Simulation summary

Task: estimate the r²SCAN result for CaNiIn2 [Cmcm].
Answer: magnetic moment 0.0 μB per atom

Q: What does r²SCAN give for LiSrO [P4/nmm]?
A: The cell volume per atom is 18 Å³/atom.

Task: estimate the r²SCAN result for ScAsO4 [Cmmm].
Answer: magnetic moment 0.0 μB per atom

Task: estimate the HSE result for RaHfSe3 [Pnma].
Answer: calculated E_g (direct) 0.66 eV and calculated E_gap with SO coupling 0.49 eV

Task: estimate the r²SCAN result for Mg2Si5O12 [I222].
Answer: cell volume per atom 14 Å³/atom

Task: estimate the r²SCAN+rVV10 result for Na2PrAsSe2S2 [P2_1] (remark: 4f levels left out).
Answer: calculated bandgap 1.1 eV

Task: estimate the phonons at Γ and the response to a field (r²SCAN) result for Sc5Pt2Au3Sn3Bi2 [Imm2] (temperature: 300, bands: hse06, carriers: holes, doping: 19).
Answer: static relative permittivity supplied to AMSET 22.8 and effective energy of the polar optical phonons 22 meV

Q: What does r²SCANh give for LaBiTc2O10 [Pc]?
A: The calculated E_g (direct) is 3.14 eV, the calculated E_gap with SO coupling is 3.10 eV, the ρ is 5.20 g/cm³ and the formation energy with respect to competing phases is 8 meV per atom.

Q: What does r²SCAN+rVV10 give for Li3Zr3Rh3Sn2Si [Imm2]?
A: The bulk modulus K is 142 GPa.

Q: What does Boltzmann equation in PET-MAD, on a structure that the potential relaxed and DFT didn't give for AlVO4 [Cmcm] (temperature: 300)?
A: The relative weight of the Wigner coherence term in κ_lat at 300 K (BTE with an ML interatomic potential) is 2.00 %, the MLIP-BTE ratio of four-phonon to total scattering for heat-conducting modes at T = 300 K is 3.6 %, the MFP below which phonons contribute 50% of κ_lat at 300 K (ML potential, BTE) is 43.6 nm, the κ_L along a at 300 K (MLIP, BTE) is 25.26 W/mK, the κ_ph,b (300 K, MLIP + BTE) is 21.90 W/mK and the κ_L,c(300 K) from MLIP + phonon BTE is 18.63 W/mK.

Q: What does r²SCAN give for Ti2Ta2O9 [Pmmn]?
A: The shear modulus is 41 GPa and the Young's modulus E is 112 GPa.

Task: estimate the r²SCAN result for Fe2RuBe2Si3 (110) [P4/mmm] (NM calculation).
Answer: WF 4.8 eV

Q: What does r²SCAN give for ScHf2N3 (10-12) [P-3m1]?
A: The WF is 1.9 eV.

Task: estimate the r²SCAN result for NbVB2C [R3m].
Answer: maximum on-site magnetic moment 0.60 μB, saturation magnetisation μ_0M_s 0.00 T, absolute DOS spin polarization at E_F 0.00 % and energy of the lowest non-ferromagnetic order relative to the ferromagnetic state -9.8 meV per magnetic atom

Task: estimate the r²SCAN result for HfTaCP [R3m].
Answer: E_f -1.1 eV atom⁻¹

Task: estimate the r²SCAN result for ZnGa3Al4 [P4/mmm].
Answer: shear modulus 17 GPa and Young's modulus E 48 GPa

Task: estimate the r²SCAN result for Na3NdAs [P4/nmm].
Answer: r2SCAN resistivity of a square wire of width 8 nm at 300 K 40.8 uOhm cm

Task: estimate the r²SCAN result for Ni2CrWO8 [P2].
Answer: E_f -1.7 eV atom⁻¹

Task: estimate the r²SCAN+rVV10 result for TlBi3Te2I6 [R-3m].
Answer: E_f -0.4 eV atom⁻¹

Task: estimate the r²SCAN+U result for LiMgCr(PO4)2 [Cm] (temperature: 300) (remark: without scattering by spins).
Answer: phonon thermal conductivity κ_ph in the direction where it is highest, from the Boltzmann equation with r2SCAN+U at 300 K 11.33 W/mK, average κ_L at 300 K without isotope scattering (r2SCAN+U, phonon BTE) 9.52 W/mK, lattice thermal conductivity along the a axis at 300 K from the Boltzmann transport equation with r2SCAN+U 10.53 W/mK, b-axis κ_L at 300 K from the phonon BTE with r2SCAN+U 11.33 W/mK and phonon thermal conductivity in the c direction at 300 K from the BTE with r2SCAN+U force constants 6.51 W/mK

Q: What does HSE give for AgGa2Si2AsP4 [C2]?
A: The lattice thermal conductivity (LTC) along the highest-LTC direction, HSE06-BTE, 300 K is 12.56 W/mK and the κ_L/κ_L,bulk for a grain size of 50 nm (HSE06, 300 K) is 23 %.

Task: estimate the r²SCAN result for ScHfTe3 [P3m1].
Answer: cell volume per atom 30 Å³/atom

Task: estimate the r²SCAN+rVV10 result for ZnBeS2 [P-4m2].
Answer: bulk modulus K 90 GPa

Q: What does r²SCAN give for Ce3N4 (310) [I-43d] (remark: perhaps lowered by a distortion)?
A: The surface formation energy is 1.2 J/m².